{"compound": "tetragonal AlGaN3Sc", "space_group": "I4mm", "system": "-2% biaxial strain in the (001) plane", "method": "DFT-PBE", "remark": "doubtful", "conduction-band effective mass [mₑ]": 0.23}
{"compound": "tetragonal BaO9Sr2Zr3", "space_group": "P4/mmm", "method": "DFT-PBEsol", "conduction-band effective mass [mₑ]": 0.49}